Compound; System; Method; Remark; net energy change of the relaxed slab plus any departed species at rest, relative to the pristine slab and the free projectile [eV]
hydroxylated monoclinic HfO₂(1̄11) with 2.3 terminal OH and 2.3 bridging OH per nm², after 4.6 exchanges per nm² of OH for Cl; one impact of a neutral 25 eV Ar atom, 0° incidence, line of flight 0.71 Å from Cl located 1.5 Å above the top and 0.86 Å from Hf located 0.8 Å under the top, surface temperature 0 K; PBEsol on r²SCAN geometries; "not checked against measurements; an atom too slow to escape was removed all the same; one trajectory, not a mean"; 5.27